At the r2SCAN level, a (11-20)-oriented surface of GaAlSe3 in R3c (6.4 Å thick) (remark: doubtful: the cells may differ in a second way, such as a distortion that only some of them made, so their differences needn't come from the stated change) shows a theoretical E_gap of 1.16 eV.
At the LDA level, a (110)-oriented surface of Mg2TaPt3 in P4/mmm (8.1 Å thick) shows an electronic density of states near the Fermi level (within about 0.2 eV) of 0.583 states/eV per atom.
According to MACE-MPA-0 (machine-learned potential), the (010) surface of Co2Ge3 in C2/c (9.9 Å film) has a γ_surf of 1.06 J m-2.
According to PBEsol, neutral Sr(Tl) (site 2 of 2) in SrTl2SnCl6 in R3 (supercell size: 30 atoms) has a M_tot per cell of 1 μB and a highest spin moment of any atom of 0.285 μB.